Relaxed structures from a DFT study of the reaction O-H* + TiCp(OMe)3 → O-Ti(C5H5)(OMe)2* + MeOH (first ligand exchange) on hydroxylated anatase TiO2(001), with 4.7 terminal OH per nm²

They can include metastable forms and reference structures, such as a clean host or a free molecule. Learned potentials proposed many of the starting structures, and made any amorphous part.

A molecule (C8H14O3Ti), relaxed in r2SCAN+rVV10:
26
C8H14O3Ti
Ti 0.309 0.246 -0.228
C -1.795 0.762 0.763
C -1.326 -0.421 1.372
C -1.296 -1.437 0.383
C -1.731 -0.877 -0.831
C -2.029 0.489 -0.602
H -1.896 1.725 1.24
H -1.019 -0.528 2.402
H -0.957 -2.451 0.528
H -1.781 -1.386 -1.782
H -2.351 1.204 -1.344
C 0.206 0.289 -3.304
O 0.656 0.421 -1.995
H 0.673 1.053 -3.934
H -0.882 0.412 -3.372
H 0.468 -0.695 -3.709
C 1.137 2.256 1.778
O 0.858 1.839 0.476
H 0.221 2.336 2.38
H 1.613 3.241 1.754
H 1.816 1.556 2.282
C 1.825 -2.044 1.173
O 1.554 -0.9 0.43
H 2.819 -1.967 1.625
H 1.095 -2.187 1.98
H 1.811 -2.937 0.535

A slab (C8H26O81Ti37), relaxed in r2SCAN+rVV10 with the first 63 atoms held:
152
Lattice="11.3252 0 0 0 11.3252 0 0 0 30" pbc="T T F"
H 8.209 0.358 6
H 1.219 0.565 6.51
H 5.074 3.08 6.616
O 7.602 0.597 6.709
H 11.316 2.146 6.725
O 0.296 0.587 6.818
O 3.492 0.589 6.821
H 3.692 1.567 6.768
H 7.426 2.144 6.76
O 11.254 3.138 6.787
O 4.137 3.077 6.883
O 7.269 3.125 6.881
O 0.017 5.879 7.621
O 3.733 5.895 7.627
O 7.56 5.909 7.598
O 11.28 9.149 7.622
O 3.805 9.166 7.598
O 7.571 9.197 7.658
Ti 11.31 4.165 8.206
Ti 3.755 10.856 8.22
Ti 7.536 10.867 8.233
Ti 3.772 4.221 8.28
Ti 7.527 4.213 8.252
Ti 11.322 10.812 8.269
Ti -0.001 7.499 8.414
Ti 3.772 7.538 8.405
Ti 7.549 7.511 8.417
O 5.666 11.151 8.643
O 1.909 3.917 8.657
O 9.411 4.004 8.693
O 9.453 11.131 8.65
O 5.644 4.198 8.778
O 5.663 7.532 8.775
O 9.434 7.519 8.785
O 1.884 7.566 8.78
O 1.871 10.9 8.752
O 3.765 3.738 10.233
O 7.541 3.722 10.218
O 11.323 3.737 10.187
O 7.551 11.246 10.197
O 11.315 11.25 10.237
O 3.781 11.277 10.204
O 3.774 7.502 10.328
O 7.546 7.479 10.333
O 11.324 7.494 10.337
Ti 1.874 3.714 10.639
Ti 9.431 3.734 10.633
Ti 5.655 11.305 10.639
Ti 9.438 11.298 10.65
Ti 5.659 3.75 10.664
Ti 1.887 7.501 10.727
Ti 5.658 7.518 10.728
Ti 9.437 7.509 10.728
Ti 1.89 11.271 10.658
O 1.876 1.839 11.058
O 5.665 1.846 11.059
O 9.434 1.844 11.06
O 1.883 5.615 11.093
O 5.657 5.631 11.125
O 9.435 5.617 11.103
O 1.894 9.389 11.119
O 5.66 9.404 11.093
O 9.427 9.398 11.096
O 5.657 11.285 12.601
O 9.441 11.298 12.638
O 1.867 3.717 12.673
O 5.665 3.72 12.695
O 9.438 3.725 12.68
O 1.896 7.505 12.684
O 5.652 7.52 12.695
O 9.424 7.516 12.677
O 1.884 11.291 12.652
Ti 1.886 9.407 13.041
Ti 5.66 9.409 13.03
Ti 9.434 9.417 13.029
Ti 5.663 1.83 13.074
Ti 1.884 1.852 13.106
Ti 9.442 1.871 13.093
Ti 1.88 5.6 13.115
Ti 5.655 5.594 13.126
Ti 9.424 5.61 13.118
O 3.774 9.419 13.438
O 7.546 9.409 13.428
O 11.323 9.383 13.428
O 3.77 1.843 13.525
O 7.561 1.82 13.514
O 11.319 5.605 13.542
O 11.316 1.815 13.552
O 3.769 5.591 13.553
O 7.535 5.6 13.561
O 5.676 1.395 14.961
O 1.886 5.948 15.044
O 9.427 5.986 15.023
O 1.885 9.436 14.99
O 9.438 9.437 14.977
O 5.659 9.465 14.986
O 1.893 1.644 15.079
O 9.42 1.715 15.105
O 5.642 5.871 15.086
Ti 11.321 9.418 15.349
Ti 3.774 9.428 15.358
Ti 7.548 9.417 15.352
Ti 3.795 1.394 15.487
Ti 7.545 1.391 15.475
Ti 11.319 1.431 15.529
Ti 3.765 6.091 15.521
Ti 7.548 6.098 15.536
Ti 11.31 6.119 15.502
O 3.767 7.78 16.144
O 0.005 11.084 16.14
O 0.005 7.82 16.174
O 7.528 7.805 16.159
O 3.741 11.048 16.186
O 7.597 11.062 16.155
O 4.099 2.501 16.847
O 7.14 2.532 16.869
H 3.935 3.497 16.9
O 11.27 5.052 16.885
O 0.03 2.499 17
H 7.514 4.072 16.984
H 11.242 4.054 16.961
O 3.683 4.991 16.96
O 7.622 5.063 16.958
H 6.18 2.551 17.056
H 0.682 2.386 17.742
H 3.073 5.076 17.755
H 2.169 7.109 18.187
H 1.959 0.451 18.291
H 3.446 1.196 18.897
H 9.268 4.974 18.929
O 1.747 2.356 19.029
O 2.16 5.239 19.043
C 1.732 6.591 19.045
H 0.643 6.651 18.965
C 2.375 1.092 19.075
H 9.234 3.21 19.088
C 9.577 4.137 19.558
O 10.971 4.121 19.667
H 2.204 0.613 20.044
Ti 1.355 3.859 20.014
H 2.065 7.095 19.96
H 9.119 4.232 20.549
H 3.731 2.486 21.39
H 3.665 5.157 21.529
C 2.886 3.085 21.693
C 2.854 4.49 21.777
H 1.288 1.562 22.031
C 1.596 2.597 22.031
C 1.544 4.878 22.141
H 1.186 5.891 22.249
C 0.773 3.702 22.315
H 11.048 3.666 22.562

A slab (C8H26O81Ti37), relaxed in r2SCAN+rVV10 with the first 63 atoms held:
152
Lattice="11.3252 0 0 0 11.3252 0 0 0 30" pbc="T T F"
H 8.209 0.358 6
H 1.219 0.565 6.51
H 5.074 3.08 6.616
O 7.602 0.597 6.709
H 11.316 2.146 6.725
O 0.296 0.587 6.818
O 3.492 0.589 6.821
H 3.692 1.567 6.768
H 7.426 2.144 6.76
O 11.254 3.138 6.787
O 4.137 3.077 6.883
O 7.269 3.125 6.881
O 0.017 5.879 7.621
O 3.733 5.895 7.627
O 7.56 5.909 7.598
O 11.28 9.149 7.622
O 3.805 9.166 7.598
O 7.571 9.197 7.658
Ti 11.31 4.165 8.206
Ti 3.755 10.856 8.22
Ti 7.536 10.867 8.233
Ti 3.772 4.221 8.28
Ti 7.527 4.213 8.252
Ti 11.322 10.812 8.269
Ti -0.001 7.499 8.414
Ti 3.772 7.538 8.405
Ti 7.549 7.511 8.417
O 5.666 11.151 8.643
O 1.909 3.917 8.657
O 9.411 4.004 8.693
O 9.453 11.131 8.65
O 5.644 4.198 8.778
O 5.663 7.532 8.775
O 9.434 7.519 8.785
O 1.884 7.566 8.78
O 1.871 10.9 8.752
O 3.765 3.738 10.233
O 7.541 3.722 10.218
O 11.323 3.737 10.187
O 7.551 11.246 10.197
O 11.315 11.25 10.237
O 3.781 11.277 10.204
O 3.774 7.502 10.328
O 7.546 7.479 10.333
O 11.324 7.494 10.337
Ti 1.874 3.714 10.639
Ti 9.431 3.734 10.633
Ti 5.655 11.305 10.639
Ti 9.438 11.298 10.65
Ti 5.659 3.75 10.664
Ti 1.887 7.501 10.727
Ti 5.658 7.518 10.728
Ti 9.437 7.509 10.728
Ti 1.89 11.271 10.658
O 1.876 1.839 11.058
O 5.665 1.846 11.059
O 9.434 1.844 11.06
O 1.883 5.615 11.093
O 5.657 5.631 11.125
O 9.435 5.617 11.103
O 1.894 9.389 11.119
O 5.66 9.404 11.093
O 9.427 9.398 11.096
O 5.652 11.286 12.602
O 9.432 11.296 12.636
O 1.868 3.721 12.673
O 5.666 3.725 12.694
O 9.435 3.727 12.682
O 1.888 7.507 12.686
O 5.652 7.52 12.696
O 9.434 7.515 12.68
O 1.884 11.292 12.65
Ti 1.88 9.409 13.039
Ti 5.657 9.411 13.029
Ti 9.43 9.417 13.028
Ti 5.653 1.831 13.075
Ti 1.877 1.85 13.108
Ti 9.434 1.866 13.099
Ti 1.884 5.596 13.109
Ti 5.664 5.592 13.126
Ti 9.434 5.606 13.119
O 3.769 9.435 13.434
O 7.543 9.417 13.427
O 11.319 9.419 13.43
O 7.546 1.827 13.509
O 3.768 1.855 13.525
O 0 5.61 13.545
O 3.773 5.607 13.549
O 11.311 1.825 13.555
O 7.545 5.616 13.567
O 5.665 1.393 14.965
O 9.447 5.941 15.048
O 1.88 9.405 14.992
O 5.656 9.444 14.984
O 9.433 9.393 14.978
O 1.895 1.62 15.061
O 9.399 1.66 15.079
O 5.648 5.835 15.093
O 1.888 5.918 15.051
Ti 3.77 9.431 15.349
Ti 7.545 9.4 15.35
Ti 11.316 9.418 15.351
Ti 3.783 1.4 15.491
Ti 7.537 1.373 15.467
Ti 11.318 1.416 15.532
Ti 0.002 6.11 15.514
Ti 3.777 6.087 15.514
Ti 7.557 6.078 15.547
O 3.776 7.768 16.125
O 0.006 7.778 16.167
O 7.523 7.781 16.16
O 3.737 11.042 16.178
O 7.585 11.039 16.151
O 11.309 11.041 16.156
O 4.061 2.512 16.851
O 7.156 2.522 16.861
O 0.016 5.001 16.931
O -0.001 2.446 16.956
H 0.045 3.446 16.964
H 3.874 3.495 16.957
H 7.535 4.061 16.995
O 3.686 5.028 17.001
O 7.632 5.053 16.981
H 6.2 2.548 17.057
H 3.121 5.302 17.764
H 11.172 5.195 17.899
H 2.065 7.977 18.606
H 1.279 1.333 18.842
H 3.75 7.441 18.757
H 3.028 1.633 18.917
H 9.889 3.321 19.128
H 8.965 4.839 19.093
O 2.326 6.008 19.13
C 2.75 7.353 19.187
C 2.069 1.846 19.395
O 1.83 3.227 19.362
O 10.969 5.053 19.485
C 9.771 4.303 19.599
Ti 1.378 4.774 20.107
H 2.771 7.713 20.22
H 2.085 1.486 20.43
H 9.505 4.162 20.652
H 3.631 5.827 21.858
H 3.128 3.205 22.022
C 2.663 5.378 22.02
H 1.288 7.135 22.045
C 2.398 3.996 22.107
C 1.429 6.067 22.111
H 0.476 2.882 22.303
C 0.999 3.826 22.25
C 0.406 5.107 22.263
H 10.675 5.319 22.319

A slab (C8H26O81Ti37), relaxed in r2SCAN+rVV10 with the first 63 atoms held:
152
Lattice="11.3252 0 0 0 11.3252 0 0 0 30" pbc="T T F"
H 8.209 0.358 6
H 1.219 0.565 6.51
H 5.074 3.08 6.616
O 7.602 0.597 6.709
H 11.316 2.146 6.725
O 0.296 0.587 6.818
O 3.492 0.589 6.821
H 3.692 1.567 6.768
H 7.426 2.144 6.76
O 11.254 3.138 6.787
O 4.137 3.077 6.883
O 7.269 3.125 6.881
O 0.017 5.879 7.621
O 3.733 5.895 7.627
O 7.56 5.909 7.598
O 11.28 9.149 7.622
O 3.805 9.166 7.598
O 7.571 9.197 7.658
Ti 11.31 4.165 8.206
Ti 3.755 10.856 8.22
Ti 7.536 10.867 8.233
Ti 3.772 4.221 8.28
Ti 7.527 4.213 8.252
Ti 11.322 10.812 8.269
Ti -0.001 7.499 8.414
Ti 3.772 7.538 8.405
Ti 7.549 7.511 8.417
O 5.666 11.151 8.643
O 1.909 3.917 8.657
O 9.411 4.004 8.693
O 9.453 11.131 8.65
O 5.644 4.198 8.778
O 5.663 7.532 8.775
O 9.434 7.519 8.785
O 1.884 7.566 8.78
O 1.871 10.9 8.752
O 3.765 3.738 10.233
O 7.541 3.722 10.218
O 11.323 3.737 10.187
O 7.551 11.246 10.197
O 11.315 11.25 10.237
O 3.781 11.277 10.204
O 3.774 7.502 10.328
O 7.546 7.479 10.333
O 11.324 7.494 10.337
Ti 1.874 3.714 10.639
Ti 9.431 3.734 10.633
Ti 5.655 11.305 10.639
Ti 9.438 11.298 10.65
Ti 5.659 3.75 10.664
Ti 1.887 7.501 10.727
Ti 5.658 7.518 10.728
Ti 9.437 7.509 10.728
Ti 1.89 11.271 10.658
O 1.876 1.839 11.058
O 5.665 1.846 11.059
O 9.434 1.844 11.06
O 1.883 5.615 11.093
O 5.657 5.631 11.125
O 9.435 5.617 11.103
O 1.894 9.389 11.119
O 5.66 9.404 11.093
O 9.427 9.398 11.096
O 5.655 11.294 12.625
O 9.418 11.287 12.626
O 1.88 3.721 12.673
O 5.657 3.725 12.693
O 9.432 3.722 12.682
O 1.882 7.515 12.662
O 5.654 7.516 12.696
O 9.442 7.504 12.689
O 1.893 11.293 12.656
Ti 1.886 9.415 13.039
Ti 5.655 9.414 13.031
Ti 9.431 9.408 13.028
Ti 5.657 1.841 13.107
Ti 9.414 1.849 13.087
Ti 1.886 1.861 13.105
Ti 1.884 5.616 13.086
Ti 5.663 5.593 13.124
Ti 9.444 5.59 13.123
O 3.77 9.409 13.434
O 7.545 9.388 13.421
O 11.321 9.401 13.429
O 7.541 1.835 13.519
O 11.316 1.801 13.521
O 0.005 5.586 13.54
O 3.775 5.612 13.527
O 3.761 1.828 13.559
O 7.547 5.615 13.574
O 5.674 1.562 15.048
O 9.423 1.573 15.031
O 1.895 6.115 14.962
O 1.882 9.399 14.993
O 9.43 9.421 14.977
O 5.66 9.452 14.978
O 1.852 1.709 15.098
O 5.629 5.81 15.109
O 9.467 5.85 15.075
Ti 7.545 9.374 15.341
Ti 11.319 9.402 15.347
Ti 3.771 9.429 15.358
Ti 3.777 1.432 15.544
Ti 7.549 1.37 15.517
Ti 11.321 1.409 15.478
Ti 7.562 6.035 15.539
Ti 0.024 6.099 15.503
Ti 3.763 6.119 15.476
O 7.529 7.749 16.139
O 7.553 11.02 16.147
O -0.001 11.067 16.115
O 3.823 7.791 16.15
O 11.292 7.787 16.161
O 3.745 11.057 16.163
O 11.051 2.532 16.938
O 0.36 5.012 16.88
O 3.333 4.991 16.859
O 7.605 4.98 16.94
O 7.61 2.41 16.993
O 3.852 2.469 16.958
H 3.77 3.46 17.023
H 0.131 4.038 16.952
H 7.604 3.98 16.993
H 2.367 4.961 17.024
H 10.135 2.533 17.255
H 7.009 2.211 17.817
H 6.191 0.046 18.119
H 5.88 6.323 18.126
H 4.711 0.43 19.027
C 5.799 0.539 19.011
O 6.157 1.912 18.98
H 1.983 2.289 18.977
C 5.392 6.058 19.066
H 4.393 6.503 19.086
O 5.293 4.666 19.166
H 2.36 3.992 19.305
C 2.347 2.985 19.737
H 6.227 0.049 19.894
H 5.988 6.464 19.891
Ti 5.335 3.173 20.131
O 3.63 2.602 20.151
H 1.658 2.975 20.589
H 7.779 4.81 21.04
H 8.025 2.15 21.197
C 7.078 4.134 21.504
C 7.207 2.735 21.589
C 5.827 4.49 22.073
H 5.42 5.488 22.133
C 6.037 2.22 22.198
H 5.817 1.178 22.376
C 5.194 3.311 22.513
H 4.211 3.243 22.951

A slab (C8H26O81Ti37), relaxed in r2SCAN+rVV10 with the first 63 atoms held:
152
Lattice="11.3252 0 0 0 11.3252 0 0 0 30" pbc="T T F"
H 8.209 0.358 6
H 1.219 0.565 6.51
H 5.074 3.08 6.616
O 7.602 0.597 6.709
H 11.316 2.146 6.725
O 0.296 0.587 6.818
O 3.492 0.589 6.821
H 3.692 1.567 6.768
H 7.426 2.144 6.76
O 11.254 3.138 6.788
O 4.137 3.077 6.883
O 7.269 3.125 6.881
O 0.017 5.879 7.621
O 3.733 5.895 7.627
O 7.56 5.909 7.598
O 11.28 9.149 7.622
O 3.805 9.166 7.598
O 7.571 9.197 7.658
Ti 11.31 4.165 8.206
Ti 3.755 10.856 8.22
Ti 7.536 10.867 8.233
Ti 3.772 4.221 8.28
Ti 7.527 4.213 8.252
Ti 11.322 10.812 8.269
Ti -0.001 7.499 8.414
Ti 3.772 7.538 8.405
Ti 7.549 7.511 8.417
O 9.453 11.131 8.65
O 5.666 11.151 8.643
O 1.91 3.917 8.657
O 9.411 4.004 8.693
O 5.644 4.198 8.778
O 5.663 7.532 8.775
O 9.434 7.519 8.785
O 1.884 7.566 8.78
O 1.871 10.9 8.752
O 3.765 3.738 10.233
O 7.541 3.722 10.218
O 11.323 3.737 10.187
O 7.551 11.246 10.197
O 11.315 11.25 10.237
O 3.781 11.277 10.204
O 3.774 7.502 10.328
O 7.546 7.479 10.333
O 11.324 7.494 10.337
Ti 1.874 3.714 10.639
Ti 9.431 3.734 10.633
Ti 5.655 11.305 10.639
Ti 9.438 11.298 10.65
Ti 5.659 3.75 10.664
Ti 1.887 7.501 10.727
Ti 5.658 7.518 10.728
Ti 9.437 7.51 10.728
Ti 1.89 11.271 10.658
O 1.876 1.839 11.058
O 5.665 1.846 11.06
O 9.434 1.844 11.06
O 1.883 5.615 11.093
O 5.657 5.632 11.125
O 9.435 5.617 11.103
O 1.894 9.389 11.119
O 5.66 9.404 11.093
O 9.427 9.398 11.096
O 1.876 11.278 12.634
O 5.692 11.29 12.638
O 1.858 3.721 12.675
O 5.638 3.744 12.681
O 9.457 3.734 12.661
O 1.908 7.511 12.686
O 5.637 7.516 12.687
O 9.459 7.502 12.684
O 9.396 11.293 12.65
Ti 1.901 9.407 13.04
Ti 9.39 9.414 13.039
Ti 1.874 1.833 13.079
Ti 5.651 1.856 13.087
Ti 9.386 1.872 13.088
Ti 1.882 5.595 13.092
Ti 5.65 5.613 13.113
Ti 9.466 5.603 13.095
Ti 5.724 9.416 13.052
O 11.322 9.408 13.42
O 3.798 9.45 13.441
O 3.739 1.808 13.489
O 11.288 1.785 13.509
O 7.537 1.881 13.463
O 3.775 5.643 13.526
O 0.01 5.661 13.527
O 7.558 5.665 13.534
O 7.557 9.328 13.454
O 1.855 1.553 15.01
O 5.6 1.713 15.011
O 1.894 5.861 15.035
O 5.697 9.319 15.033
O 9.434 9.332 14.991
O 1.889 9.426 14.997
O 9.427 1.86 15.124
O 9.477 5.653 15.079
O 5.625 5.79 15.125
Ti 0.006 9.397 15.305
Ti 3.808 9.417 15.327
Ti 11.279 1.432 15.447
Ti 3.745 1.413 15.484
Ti 7.496 1.672 15.519
Ti 7.598 5.728 15.484
Ti 0.03 6.057 15.53
Ti 3.786 6.081 15.487
Ti 7.586 9.386 15.494
O 7.527 11.198 15.616
O 7.284 3.8 15.697
O 7.545 7.501 16.096
O 3.722 7.754 16.093
O 11.306 7.751 16.124
O 3.816 11.05 16.135
O 11.252 11.074 16.053
H 6.677 3.699 16.447
O 3.629 2.447 16.93
O 0.276 2.511 16.941
H 3.68 3.44 16.997
H 0.151 4.105 17.045
O 3.524 5.033 17.011
O 0.197 5.101 17.039
H 1.2 2.411 17.221
H 9.114 3.851 17.151
O 7.123 1.869 17.343
H 2.595 5.094 17.291
H 8.602 0.048 17.482
O 8.083 5.606 17.467
O 8.089 9.38 17.486
H 6.64 1.138 17.741
C 8.68 4.411 17.975
H 9.883 10.29 17.996
C 8.808 10.473 18.047
Ti 7.709 7.474 18.146
O 5.936 7.573 18.27
H 7.924 3.785 18.449
H 4.477 8.986 18.489
H 9.479 4.641 18.673
H 3.978 7.302 18.754
C 4.783 8.024 18.913
H 8.517 10.642 19.083
H 10.31 6.324 19.248
H 10.067 8.937 19.48
C 9.459 6.834 19.674
C 9.322 8.222 19.776
H 4.948 8.158 19.987
H 8.035 5.197 20.227
C 8.265 6.248 20.178
C 8.04 8.505 20.323
H 7.618 9.481 20.507
C 7.417 7.279 20.603
H 6.428 7.142 21.009

A slab (C7H22O80Ti37), relaxed in r2SCAN+rVV10 with the first 63 atoms held:
146
Lattice="11.3252 0 0 0 11.3252 0 0 0 30" pbc="T T F"
H 8.209 0.358 6
H 1.219 0.565 6.51
H 5.074 3.08 6.616
O 7.602 0.597 6.709
H 11.316 2.146 6.725
O 0.296 0.587 6.818
O 3.492 0.589 6.821
H 3.692 1.567 6.768
H 7.426 2.144 6.76
O 11.254 3.138 6.787
O 4.137 3.077 6.883
O 7.269 3.125 6.881
O 0.017 5.879 7.621
O 3.733 5.895 7.627
O 7.56 5.909 7.598
O 11.28 9.149 7.622
O 3.805 9.166 7.598
O 7.571 9.197 7.658
Ti 11.31 4.165 8.206
Ti 3.755 10.856 8.22
Ti 7.536 10.867 8.233
Ti 3.772 4.221 8.28
Ti 7.527 4.213 8.252
Ti 11.322 10.812 8.269
Ti -0.001 7.499 8.414
Ti 3.772 7.538 8.405
Ti 7.549 7.511 8.417
O 5.666 11.151 8.643
O 1.909 3.917 8.657
O 9.411 4.004 8.693
O 9.453 11.131 8.65
O 5.644 4.198 8.778
O 5.663 7.532 8.775
O 9.434 7.519 8.785
O 1.884 7.566 8.78
O 1.871 10.9 8.752
O 3.765 3.738 10.233
O 7.541 3.722 10.218
O 11.323 3.737 10.187
O 7.551 11.246 10.197
O 11.315 11.25 10.237
O 3.781 11.277 10.204
O 3.774 7.502 10.328
O 7.546 7.479 10.333
O 11.324 7.494 10.337
Ti 1.874 3.714 10.639
Ti 9.431 3.734 10.633
Ti 5.655 11.305 10.639
Ti 9.438 11.298 10.65
Ti 5.659 3.75 10.664
Ti 1.887 7.501 10.727
Ti 5.658 7.518 10.728
Ti 9.437 7.509 10.728
Ti 1.89 11.271 10.658
O 1.876 1.839 11.058
O 5.665 1.846 11.059
O 9.434 1.844 11.06
O 1.883 5.615 11.093
O 5.657 5.631 11.125
O 9.435 5.617 11.103
O 1.894 9.389 11.119
O 5.66 9.404 11.093
O 9.427 9.398 11.096
O 5.646 11.297 12.623
O 9.428 11.284 12.614
O 1.883 3.726 12.673
O 5.656 3.728 12.692
O 9.429 3.723 12.685
O 1.875 7.513 12.667
O 5.666 7.518 12.698
O 9.435 7.505 12.692
O 1.893 11.294 12.656
Ti 1.884 9.415 13.038
Ti 5.657 9.417 13.029
Ti 9.432 9.406 13.029
Ti 5.652 1.843 13.107
Ti 9.423 1.839 13.082
Ti 1.886 1.862 13.104
Ti 1.881 5.614 13.094
Ti 5.666 5.593 13.121
Ti 9.441 5.585 13.127
O 3.77 9.412 13.43
O 7.546 9.428 13.422
O 11.32 9.414 13.43
O 7.541 1.834 13.522
O 11.321 1.82 13.514
O 3.779 5.626 13.53
O 3.759 1.839 13.557
O -0.001 5.594 13.553
O 7.545 5.619 13.572
O 9.435 1.463 14.988
O 5.667 1.564 15.039
O 1.9 6.068 14.985
O 1.885 9.386 14.99
O 9.431 9.412 14.982
O 5.658 9.45 14.974
O 1.851 1.698 15.092
O 5.635 5.794 15.122
O 9.453 5.838 15.092
Ti 7.542 9.405 15.344
Ti 11.32 9.405 15.35
Ti 3.771 9.432 15.351
Ti 3.774 1.434 15.541
Ti 7.547 1.365 15.496
Ti 11.312 1.397 15.473
Ti 0.019 6.092 15.525
Ti 3.767 6.117 15.481
Ti 7.555 6.056 15.544
O 3.831 7.785 16.144
O 7.515 7.756 16.131
O 0.017 11.054 16.135
O 11.302 7.785 16.163
O 7.548 11.012 16.18
O 3.741 11.057 16.152
O 7.699 2.45 16.887
O 10.982 2.555 16.878
H 7.604 3.441 16.917
O 0.335 5.032 16.919
O 3.401 5.017 16.919
O 3.847 2.484 16.951
H 3.728 3.475 16.984
H 0.113 4.059 16.985
O 7.585 5.021 16.992
H 10.052 2.622 17.152
H 2.452 5.024 17.153
H 9.11 8.724 18.079
H 5.394 6.719 18.328
H 5.34 4.069 18.743
O 9.223 6.761 18.663
Ti 8.102 5.376 18.798
H 10.65 8.209 18.804
C 9.564 8.1 18.857
O 9.17 3.967 19.135
C 5.887 6.194 19.134
H 8.713 1.977 19.368
C 5.853 4.795 19.357
H 10.413 2.433 19.65
C 9.373 2.745 19.786
H 9.219 8.452 19.836
C 6.716 6.773 20.116
H 6.963 7.821 20.195
C 6.662 4.514 20.475
H 9.179 2.839 20.86
H 6.863 3.533 20.876
C 7.211 5.734 20.941
H 7.904 5.849 21.762

A slab (C7H22O80Ti37), relaxed in r2SCAN+rVV10 with the first 63 atoms held:
146
Lattice="11.3252 0 0 0 11.3252 0 0 0 30" pbc="T T F"
H 8.209 0.358 6
H 1.219 0.565 6.51
H 5.074 3.08 6.616
O 7.602 0.597 6.709
H 11.316 2.146 6.725
O 0.296 0.587 6.818
O 3.492 0.589 6.821
H 3.692 1.567 6.768
H 7.426 2.144 6.76
O 11.254 3.138 6.787
O 4.137 3.077 6.883
O 7.269 3.125 6.881
O 0.017 5.879 7.621
O 3.733 5.895 7.627
O 7.56 5.909 7.598
O 11.28 9.149 7.622
O 3.805 9.166 7.598
O 7.571 9.197 7.658
Ti 11.31 4.165 8.206
Ti 3.755 10.856 8.22
Ti 7.536 10.867 8.233
Ti 3.772 4.221 8.28
Ti 7.527 4.213 8.252
Ti 11.322 10.812 8.269
Ti -0.001 7.499 8.414
Ti 3.772 7.538 8.405
Ti 7.549 7.511 8.417
O 5.666 11.151 8.643
O 1.909 3.917 8.657
O 9.411 4.004 8.693
O 9.453 11.131 8.65
O 5.644 4.198 8.778
O 5.663 7.532 8.775
O 9.434 7.519 8.785
O 1.884 7.566 8.78
O 1.871 10.9 8.752
O 3.765 3.738 10.233
O 7.541 3.722 10.218
O 11.323 3.737 10.187
O 7.551 11.246 10.197
O 11.315 11.25 10.237
O 3.781 11.277 10.204
O 3.774 7.502 10.328
O 7.546 7.479 10.333
O 11.324 7.494 10.337
Ti 1.874 3.714 10.639
Ti 9.431 3.734 10.633
Ti 5.655 11.305 10.639
Ti 9.438 11.298 10.65
Ti 5.659 3.75 10.664
Ti 1.887 7.501 10.727
Ti 5.658 7.518 10.728
Ti 9.437 7.509 10.728
Ti 1.89 11.271 10.658
O 1.876 1.839 11.058
O 5.665 1.846 11.059
O 9.434 1.844 11.06
O 1.883 5.615 11.093
O 5.657 5.631 11.125
O 9.435 5.617 11.103
O 1.894 9.389 11.119
O 5.66 9.404 11.093
O 9.427 9.398 11.096
O 5.647 11.297 12.623
O 9.428 11.283 12.613
O 1.884 3.726 12.673
O 5.654 3.728 12.692
O 9.428 3.723 12.685
O 1.873 7.513 12.667
O 5.667 7.518 12.699
O 9.434 7.505 12.692
O 1.893 11.294 12.656
Ti 1.885 9.416 13.038
Ti 5.657 9.418 13.029
Ti 9.432 9.405 13.029
Ti 5.654 1.843 13.108
Ti 9.424 1.838 13.081
Ti 1.888 1.862 13.104
Ti 1.879 5.615 13.094
Ti 5.664 5.593 13.122
Ti 9.439 5.585 13.127
O 3.77 9.412 13.429
O 7.546 9.428 13.423
O 11.32 9.416 13.429
O 7.541 1.835 13.522
O 11.321 1.821 13.512
O 3.777 5.628 13.53
O 3.76 1.838 13.558
O 7.543 5.617 13.574
O 11.322 5.594 13.552
O 9.436 1.453 14.984
O 5.669 1.568 15.043
O 1.897 6.072 14.984
O 1.886 9.385 14.99
O 9.431 9.411 14.983
O 5.658 9.452 14.973
O 1.851 1.698 15.092
O 5.631 5.784 15.123
O 9.452 5.836 15.094
Ti 7.543 9.404 15.344
Ti 11.323 9.405 15.349
Ti 3.772 9.431 15.351
Ti 3.774 1.434 15.541
Ti 7.55 1.363 15.497
Ti 11.312 1.396 15.471
Ti 7.551 6.049 15.547
Ti 0.017 6.093 15.524
Ti 3.765 6.116 15.482
O 3.833 7.785 16.143
O 7.508 7.752 16.121
O 0.019 11.053 16.135
O 11.298 7.786 16.163
O 7.546 11.012 16.18
O 3.742 11.057 16.152
O 7.72 2.447 16.891
O 3.841 2.487 16.949
O 10.971 2.557 16.869
H 7.617 3.439 16.914
O 0.332 5.033 16.918
O 3.384 5.017 16.917
H 3.704 3.475 16.978
H 0.101 4.062 16.985
O 7.583 5.015 16.996
H 10.036 2.617 17.131
H 2.434 5.03 17.148
H 9.475 8.622 17.827
H 5.316 4.042 18.548
H 5.36 6.724 18.515
O 9.052 6.835 18.707
Ti 8.064 5.352 18.817
C 9.252 8.211 18.815
O 9.243 4.029 19.133
C 5.846 6.093 19.245
H 8.361 8.716 19.207
C 5.816 4.676 19.264
H 8.937 2.009 19.369
H 10.101 8.413 19.474
H 10.585 2.599 19.698
C 9.521 2.83 19.8
C 6.612 4.237 20.339
C 6.658 6.525 20.315
H 6.814 3.208 20.593
H 6.902 7.548 20.554
H 9.283 2.913 20.866
C 7.148 5.379 20.985
H 7.83 5.376 21.822
